When the band of the bend of OH bonded to In (mixed with the torsion of OH bonded to Si; the lower in wavenumber of 2 such; one mode per cell) at the reacting site after the step In-O-H* + HfCl4 → In-O-HfCl3* + HCl (earlier: InMe3 binds at O-H and loses Me as CH4, then H2O replaces the grafted group's Me with OH, releasing CH4 (twice)) on hydroxylated (101) face of α-cristobalite SiO$_{2}$ with 4.9 OH nm⁻² present as single silanols (A$_{cell}$ = 1.6 nm²) is calculated with DFT (PBEsol) (remark: such values missed their lab check in r2SCAN+rVV10; another conformer than in r2SCAN+rVV10; the product may have lower forms), the harmonic vibrational frequency is 793 cm-1.
When the band of the antisymmetric C-H stretch of CH3 bonded to N (mixed with the C-H stretch of CH3 bonded to N; the 3rd highest in wavenumber of 3 such; 2 modes per cell) at the reacting site after the step Hf(NMe2)4 → Hf(NMe2)3* + NMe2* on Ru(0001) covered by a quarter monolayer of hcp-hollow O in a (2×2) structure (A$_{cell}$ = 1.0 nm²) is calculated with rev-vdW-DF2 (remark: such values missed their lab check in r2SCAN+rVV10; the product may have lower forms), the harmonic vibrational frequency (intensity-weighted average) is 2867 cm-1.
We ran rev-vdW-DF2 on the band of the symmetric N-C stretch of CH3 bonded to N (4 modes per cell) at the reacting site after the step Hf(NMe2)4 → Hf(NMe2)3* + NMe2* on clean (111) surface of aluminum (A$_{cell}$ = 1.1 nm²) (remark: such values missed their lab check in r2SCAN+rVV10; the product may have lower forms) and found that its harmonic vibrational frequency (intensity-weighted average) is 938 cm-1.
We ran r²SCAN+rVV10 on a gain peak (mostly the antisymmetric deformation of CH3 bonded to Si; the higher in wavenumber of 2 such) in the infrared difference spectrum (after less before, reacting groups only, field normal to the surface, 20 cm-1 line width) of the step SiMe3(NMe2) → SiMe3* + NMe2* on bare hexagonal La2O3(0001) (1.2 nm² cell) (remark: such values missed their lab check in r2SCAN+rVV10; the product may have lower forms) and found that its harmonic vibrational frequency is 1475 cm-1.
We ran r²SCAN+rVV10 on the band of the Ge-H stretch of GeH bonded to three Ge (one mode per cell) at the reacting site after the step PH3(g) → PH2* + H* (at the two atoms of one dimer (bare Ge and bare Ge)) on clean Ge(001)-2×1 (2.6 nm² cell) (remark: the product may have lower forms) and found that its harmonic vibrational frequency is 2054 cm-1, its anharmonic frequency (Morse estimate) is 1972 cm-1 and its harmonic frequency ω of the deuterated analog (D for H) is 1462 cm-1.
We ran HSE06 at r²SCAN's lattice on the Mg$_\text{Si}$–Va$_\text{C}$ complex in 4H-SiC (4H polytype, charge -2, Cs symmetry, local vibrational mode: the 3rd highest of 3, mostly of atoms other than the defect's Mg, in a phonon gap) (remark: its lab check passed, but had no case like this) and found that its harmonic frequency is 677 cm-1.
When the band of the Si-N stretch of NH2 bonded to Si (2 modes per cell) at the reacting site before the step N-H* + SiMe3Cl → N-SiMe2Cl* + CH4 on β-Si$_{3}$N$_{4}$(0001) functionalized with NH$_{2}$ at 6.0/nm² and NH at 6.0/nm² (A$_{cell}$ = 1.5 nm²) is calculated with rev-vdW-DF2 (remark: such values missed their lab check in r2SCAN+rVV10), the harmonic vibrational frequency (intensity-weighted average) is 811 cm-1.
When the N$_\text{S}$–Ti$_\text{Mo}$ complex in 2H-MoS$_{2}$ (2H polytype, at the measured lattice, charge -1, Cs symmetry, local vibrational mode: the 3rd highest of 5) is calculated with HSE06 hybrid DFT, the harmonic frequency is 512 cm-1.
We ran r²SCAN+rVV10 on the band of the symmetric Si-C stretch of CH3 bonded to Si (one mode per cell) at the reacting site after the step SiMe3(NMe2) → SiMe3* + NMe2* on Mo(110)-(2×1)-O with O in threefold hollows at half-monolayer coverage (A$_{cell}$ = 1.1 nm²) (remark: such values missed their lab check in r2SCAN+rVV10; the product may have lower forms) and found that its harmonic vibrational frequency is 626 cm-1 and its harmonic frequency ω of the deuterated analog (D for H) is 559 cm-1.
When the band of the Si-O stretch of O bonded to Hf and Si (mixed with the Hf-O stretch of O bonded to Hf and Si; one mode per cell) at the reacting site after the step O-H* + HfCl4 → O-HfCl3* + HCl on Si$_{0.5}$Ge$_{0.5}$(100) with OH bonded to each dimer's Si and H bonded to its Ge, alternating from side to side along the dimer row (A$_{cell}$ = 1.2 nm²) is calculated with rev-vdW-DF2 (remark: one random arrangement of the alloy; the product may have lower forms), the harmonic vibrational frequency is 932 cm-1.
We ran r2SCAN meta-GGA on S on N's site next to interstitial N in wurtzite AlN [P63mc] (charge 0, Cs symmetry, local vibrational mode: the 2nd highest of 2) (remark: may lie within the host's longitudinal optical band) and found that its harmonic frequency is 941 cm-1, its vibrational wavenumber in the harmonic approximation using a cell with 72 sites and a single k point is 929 cm-1 and its harmonic wavenumber after ¹⁴N → ¹⁵N isotopic substitution at the defect N atom is 921 cm-1.
When the band of the antisymmetric deformation of CH3 bonded to N (3 modes per cell) at the reacting site after the step SiMe3(NMe2) → SiMe3* + NMe2* on bare GaAs(110) (1.4 nm² cell) is calculated with r²SCAN+rVV10 (remark: the product may have lower forms), the harmonic vibrational frequency (intensity-weighted average) is 1492 cm-1 and the harmonic frequency ω of the deuterated analog (D for H) is 1071 cm-1.
We ran r2SCAN meta-GGA on the Al$_\text{Y}$–F$_\text{O}$ complex in cubic Y$_{2}$O$_{3}$ (charge +1, C1 symmetry, local vibrational mode: the only one, mainly a stretch of O-Al) (remark: its lab check passed, but had no case like this; may lie within the host's longitudinal optical band) and found that its harmonic frequency is 654 cm-1 and its harmonic frequency ω with an O atom 1.82 Å away from the defect's Al labeled as ¹⁸O instead of ¹⁶O is 642 cm-1.
We ran HSE06 at r²SCAN's lattice on the point defect N$_\text{O}$ in cubic Sc$_{2}$O$_{3}$ (charge +4, C1 symmetry, local vibrational mode: the highest of 2) (remark: its lab check passed, but had no case like this) and found that its harmonic frequency is 1172 cm-1.
When a gain peak (mostly the umbrella of CH3 bonded to Pt) in the infrared difference spectrum (after less before, reacting groups only, field normal to the surface, 20 cm-1 line width) of the step Pt(MeCp)Me3 → Pt(MeCp)Me2* + Me* on clean (111) surface of iridium (A$_{cell}$ = 1.0 nm²) is calculated with r²SCAN+rVV10 (remark: such values missed their lab check in r2SCAN+rVV10; other bonds also changed, which the equation doesn't show; the product may have lower forms), the harmonic vibrational frequency is 1215 cm-1.
We ran HSE06 at r²SCAN's lattice on Ca on Ga's site next to interstitial Be in wurtzite GaN [P63mc] (charge +1, C1 but nearly Cs symmetry, local vibrational mode: the highest of 9 found about its light atoms, mainly a stretch of N-Be) (remark: further local modes may be missing) and found that its harmonic frequency is 1012 cm-1.
When the band of the twist of CH2 bonded to C and N (mixed with the rock of CH3 bonded to C; wag of CH2 bonded to C and N; 6 modes per cell) at the reacting site after the step Si-H* + Hf(NEt2)4 → Si-Hf(NEt2)3* + HNEt2 on H/Si(100)-(2×1) at 1 ML coverage (one H on each dimerized Si) (A$_{cell}$ = 1.2 nm²) is calculated with r²SCAN+rVV10 (remark: the product may have lower forms), the harmonic vibrational frequency (intensity-weighted average) is 1314 cm-1.
We ran DFT (PBEsol) on the band of the twist of NH2 bonded to two Hf (mixed with the wag of NH2 bonded to two Hf; 3 modes per cell) at the reacting site before the step N-H* + HfCl4 → N-HfCl3* + HCl on aminated monoclinic HfO2(001), with 3.8 bridging NH2 and 3.8 bridging OH per nm² (1.1 nm² cell) (remark: such values missed their lab check in r2SCAN+rVV10) and found that its harmonic vibrational frequency (intensity-weighted average) is 667 cm-1.
We ran PBEsol at r²SCAN's lattice on Li on Mg's site next to N on O's site in MgO [Fm-3m] (charge +3, Cs symmetry, local vibrational mode: the 2nd highest of 3, an asymmetric O-N-O stretch) (remark: its lab check passed, but had no case like this) and found that its harmonic frequency is 879 cm-1.
We ran DFT (PBEsol) on the band of the Mo-O stretch of O bonded to Mo (one mode per cell) at the reacting site after the step MoOCl4 → MoOCl3* + Cl* on bare Cu(111) (0.9 nm² cell) (remark: such values missed their lab check in r2SCAN+rVV10; the product may have lower forms) and found that its harmonic vibrational frequency is 988 cm-1.
When the band of the bend of OH bonded to two Al (the 3rd highest in wavenumber of 3 such; 2 modes per cell) at the reacting site before the step Ru(dmbd)(CO)3 → Ru(dmbd)(CO)2* + CO (dmbd = 2,3-dimethylbutadiene) on hydroxylated (0001) surface of α-Al$_{2}$O$_{3}$ at a bridging OH coverage of 15.3 nm⁻² (A$_{cell}$ = 1.4 nm²) is calculated with rev-vdW-DF2 (remark: such values missed their lab check in r2SCAN+rVV10; less sure, as it couples to atoms that were held), the harmonic vibrational frequency (intensity-weighted average) is 749 cm-1.
We ran r²SCAN+rVV10 on the band of the Ga-O stretch of OH bonded to Ga (mixed with the bend of OH bonded to two Zn; the lower in wavenumber of 2 such; one mode per cell) at the reacting site before the step O-HfCl3* + H2O → O-HfCl2(OH)* + HCl (earlier: HfCl4 binds at O-H and loses Cl as HCl) on amorphous InGaZnO4 with 6.9 OH per nm² (1.2 nm² cell) (remark: such values missed their lab check in r2SCAN+rVV10; one small patch, and a learned potential made the glass; other bonds also changed, which the equation doesn't show) and found that its harmonic vibrational frequency is 631 cm-1.
We ran r2SCAN meta-GGA on the Be$_\text{In}$–S$_\text{P}$ complex in InP (charge 0, C3v symmetry, local vibrational mode: the 2nd highest of 6) (remark: may lie within the host's longitudinal optical band) and found that its harmonic frequency is 350 cm-1 and its vibrational wavenumber in the harmonic approximation using a cell with 64 sites and a single k point is 361 cm-1.